| crystal | system | theory | remark | shortest Nb-Nb distance within the cluster [Å] | shortest distance to a surface H atom [Å] | net Bader charge on the cluster [e] | net Hirshfeld spin moment on the cluster [μB] | adhesion energy against the free cluster frozen in this shape (positive if bound) [eV] |
|---|---|---|---|---|---|---|---|---|
| a 4-atom Nb cluster on α-cristobalite SiO2(101) with 2.4 OSiMe3 and 2.4 OH per nm² | lowest flat-lying form | r²SCAN+rVV10 | may include a change of the surface itself; an atom lies within the surface | 2.31 | 2.09 | 1.51 | 1.6 | 2.68 |